Calculated properties

compound & space group & case & method & remark & result \\
\hline
Be-substituted Pbca Hf0.5Zr0.5O2 (antipolar orthorhombic), Be/(all cations) = 3.12%, compensating O vacancy site fraction = 1.56% & - & in-plane lattice fixed to the polar phase's (001) plane at 0% biaxial strain, most stable orientation of this phase, one Zr16Hf15BeO63 special quasirandom structure & r²SCAN+rVV10 & - & Bader charge of Be (average) 1.76 e; Bader charge of Hf (average) 2.73 e; Bader charge of Zr (average) 2.69 e; Bader charge of O (average) -1.36 e \\
β-Ga2O3 & C2/m & Ca on Ga's site next to N on O's site, charge +3, spin 1/2, on the O site with 3 Ga at a mean 1.91 Å and the Ga site with 6 O at a mean 2.00 Å, about C1 symmetry, nucleus: Ga with 3 O at 1.78 to 1.79 Å and 1 N at 2.24 Å, 2.24 Å from the atom with the most spin & PBEsol on HSE06 geometries & the isotropic part lacks core polarization & gallium-69 contact hyperfine constant -14.3 MHz; b(⁶⁹Ga) (axial hf term, A∥ = a + 2b) 3.68 MHz \\
TaB2 (tantalum boride) & P6/mmm & substitutional hafnium on the tantalum site & DFT-r2SCAN & - & Bader charge on Hf 1.70 e; μ(Hf) 0 μ_B; relaxation volume 1.9 Å³; closest Hf-B contact 2.44 Å; closest Hf-Ta contact 3.10 Å \\
diamond-cubic Ge & - & substitutional arsenic dopant complexed with a substitutional phosphorus dopant, at the measured lattice, charge 0, C3v symmetry, local vibrational mode: the only one, 2-fold degenerate & DFT-HSE06 & - & harmonic vibrational frequency (64-site supercell, single k-point) 401 cm^-1 \\
A-type La2O3 & - & substitutional fluorine on the oxygen site complexed with a vacant lanthanum site, S = 1/2 center of charge -3 and roughly Cs symmetry, on the O site coordinated by 4 La at 2.39 Å on average & DD-PBE0 on HSE06 geometries & - & total spin population on the F atoms 0.06 electrons; total spin population on the La atoms 0.50 electrons; total spin population on the O atoms 0.44 electrons \\
Si0.5Ge0.5(100)-p(2×2) (clean, asymmetric-dimer model) & - & surface Si atom (bonded to 2 Si and Ge, and to Cl of the adsorbate; 0.7 Å below the adsorbate-free surface's top heavy atom) beside intact adsorbed ZrCl4, surface concentration Γ = 0.82 nm⁻² & r²SCAN on r²SCAN+rVV10 geometries & one random arrangement of the alloy & Bader charge on Si in the ground state 0.24 e; q_Bader(Si) with the core hole (hole charge included) -0.58 e \\
clean Ru(0001) & - & band of the skeletal bend at W bonded to five F and three Ru (mixed with the Ru-F stretch of F bonded to Ru and W; the higher in wavenumber of 2 such; one mode per cell) at the reacting site after the step WF6 → WF5* + F*, cell area 1.0 nm² & DFT-PBEsol & not checked against measurements; the product may have lower forms & infrared intensity I⊥ (per cell, field perpendicular to the surface plane) 0.1 km/mol \\
thermal ALD of W on W(110) from WOCl4, then Si2H6 & - & doses: 10 Pa for 2 s then 100 Pa for 10 s, with 5 s purges & a mean-field microkinetic model on rev-vdW-DF2 (worse than guessing on published processes) & this model missed its lab check; some by-products' volatility is assumed; rests on which adsorbates are assumed to crowd each other; the precursor may go on decomposing, so the real window may end far lower; the film may be impure; by-products leave only because the model's crowding weakens their binding; the window has gaps; near this end, the outcome rests on a by-product's vapour pressure, which is very unsure & lower limit of the ALD temperature window (scanned from 50 to 400 °C) 125 °C \\
rhombohedral TiBaO3 & - & substitutional vanadium on the titanium site & DFT-HSE06 & less sure for a partly filled d or f shell; a charge may not be stable; the carriers may be the host's own; the host's gap is unsure; this method missed its lab check & triple acceptor level (−2/−3) above Ev 3.46 eV; triple acceptor level (−2/−3) below Ec 0.69 eV \\
amorphous Ga-Zn-O with Ga:Zn = 1:2 & - & O atom (bonded to 1 Ga and 2 Zn; to 1 Ga and 3 Zn without the defect; 1.58 Å from the defect) at an O vacancy holding two H (charge +2; as one H on metal and a hydroxyl; the missing O was bonded to 1 Ga and 3 Zn; nearest metals Zn at 1.7 Å, Zn at 2.0 Å, Zn at 2.9 Å, Ga at 3.0 Å and Zn at 3.1 Å) & DFT-r2SCAN & not checked against measurements; a learned potential made the glass; includes a lasting rearrangement of the glass; without the cell's charged background, about 0.2 eV higher per unit of positive charge; with the core hole its sign may differ & initial-state chemical shift of the O 1s binding energy from its mean in the defect-free film -0.46 eV; initial-state oxygen 1s core-electron binding energy minus that of the same atom without the defect 0.21 eV \\
bare NiSi(010), in the setting Pnma, whose b is the shortest axis & - & surface Ni atom (bonded to 5 Si, and to Mg of the adsorbate; 0.1 Å below the adsorbate-free surface's top heavy atom) beside adsorbed MgCp2 (with a ligand detached from its metal), coverage 0.89 per nm² & PBEsol ΔSCF on r²SCAN+rVV10 geometries & its lab check passed, but had no case like this; the thin slab distorts; the surface is metastable, as it has a lower form; partly dissociated, with a bond stretched by over 18%; at best metastable, as a reacted form is lower & Ni 2p3/2 BE shift from the substrate signal -0.54 eV \\
a single Ir adatom on Pt(111) & - & - & DFT-PBEsol & the same calculation in r2SCAN+rVV10 missed its lab check on metal adatoms & Ead, free-atom reference (negative for exothermic adsorption) -5.581 eV \\
reaction Ti(CH3)2Cp2* → Ti(CH3)Cp2* + CH3* on Si-terminated C54-TiSi2(111) precovered with 13.2 H per nm² & - & surface cell area 1.82 nm² & harmonic transition-state theory on rev-vdW-DF2 & this method missed its lab check on clean surfaces' barriers; the layer has a lower arrangement that the search missed; the surface itself rearranges; counts from the reactant's rearranged layer; the top may be too high, as its layer is in a higher form than the reactant's; the search may have missed a lower arrangement of the layer; may include a further rebuilding of the surface; any barrier to entering the layer is left out; only an estimate, as no saddle converged; may be too fast, as any rise to the separated fragments isn't counted & log10 of the unblocked reaction probability per gas-surface encounter at 300 °C (no blocking by the layer) -7.6 \\
zinc-blende InP & F-43m & substitutional tantalum on the indium site, overall spin moment 0 μB when the defect charge is +2, 1 μB when it is +1 & DFT-HSE06 & from an extrapolated curve; such barriers missed their lab check, and real ones can be far lower & Eb,n (classical, CC diagram, q = +2 before capture) 0.74 eV \\
zinc-blende GaAs & - & substitutional silicon on the arsenic site complexed with substitutional zinc on the gallium site, charge 0, atom: Zn with 3 As at 2.41 to 2.43 Å and 1 Si at 2.53 Å, part of the defect & DFT-r2SCAN & - & ground-state Bader charge of Zn 0.44 e \\
amorphous Ru72Mo18N10 (a-Ru72Mo18N10) & - & liquid-quenched, without atomic vibrations & PBEsol + Kubo-Greenwood & the same calculation in r2SCAN missed its lab check on glasses; a learned potential made the glass & residual electrical resistivity 110 μΩ·cm \\
polar orthorhombic HfO2 & Pca21 & substitutional silicon on the hafnium site, total magnetic moment 0 μB for q = 0 and 1 μB for q = -1, metastable configuration at q = 0 & DD-r²SCAN & other motions may carry the capture; the carrier changes its orbital on the way; from an extrapolated curve; such barriers missed their lab check, and real ones can be far lower & Eb (Marcus), hole capture, q = -1 1.15 eV \\
amorphous Ga-Zn-O with Ga:Zn = 2:1 & - & O atom (neighbours Ga at 1.85 Å (which has 5 O), Ga at 1.94 Å (5 O), Ga at 1.97 Å (5 O)), quenched sample no. 2, free of defects, convolved with a 1 eV broadening function, energies calibrated on the observed peak of ZnO & r²SCAN with half a core hole & not checked against measurements; a learned potential made the glass & O K-edge absorption intensity at the top of peak 1 of 3 (as a cross section) 1.11 Mb; oxygen K-edge photoabsorption cross section at peak 2 of 3 0.78 Mb; peak absorption cross section σ_peak at the oxygen K edge (3rd peak out of 3) 0.82 Mb \\
CuAl2 & I4/mcm & randomly placed Ru atoms on Cu sites, 2.9 per 100 lattice sites, or 9% of the Cu sites & DFT-PBEsol & - & electronic density of states at the Fermi energy, N(EF) 0.35 states/(eV atom) \\
isolated W adatom on Mo(110) with 25% Zr in the top layer & - & - & r²SCAN+rVV10 & the added element's arrangement is assumed & nearest-neighbor Mo distance at the lowest-energy site 2.45 Å; zad − z_top(clean) at the lowest-energy site 1.47 Å; Bader partial charge at the energetically preferred site -0.39 e; abs(ms) of the adatom from Hirshfeld partitioning, lowest-energy adsorption site 0.00 μ_B \\
Si diffusion along the fcc-Al (001) Σ5 twist grain boundary & - & - & DFT-PBEsol & the same calculation in r2SCAN missed its lab check & segregation energy relative to the most stable site in bulk Al (negative = favourable) -0.20 eV \\
Gd-substituted Pbca Hf0.25Zr0.75O2 (antipolar orthorhombic), Gd/(all cations) = 12.5%, compensating O vacancy site fraction = 3.12% & - & stress-free, Zr21Hf7Gd4O62 SQS supercell, one configuration & r²SCAN+rVV10 & not checked against measurements & short lattice constant of the pseudocubic cell 5.081 Å; intermediate axis length of the pseudocubic unit cell 5.145 Å; longest pseudocubic lattice parameter 5.276 Å \\
bare Ir(111) & - & C atom (bonded to H and 2 C, and to Ir of the surface; one of 4 alike) of intact adsorbed CoCp2, coverage 0.98 per nm² & r²SCAN+rVV10 & partly dissociated, with a bond stretched by over 18%; may be in another magnetic state & internuclear distance of the carbon-hydrogen bond 1.09 Å; C-C bond length (min) 1.48 Å; max. C-C bond distance 1.52 Å; C–Ir bond length to the surface 2.14 Å; z coordinate relative to the highest non-hydrogen atom of the slab without adsorbate 2.1 Å \\
clean In0.5Ga0.5As(110) surface after uptake of 5.5 Cl atoms/nm² & - & removal of one surface atom as GaCl3(g), 1.46 nm² surface cell & HSE06//r²SCAN+rVV10 & not checked against measurements; a rebuilt layer, which a real surface needn't reach; an upper bound; the alloy is an ordered stand-in & E_removal (easiest site found, any ligands from the surface) 1.78 eV \\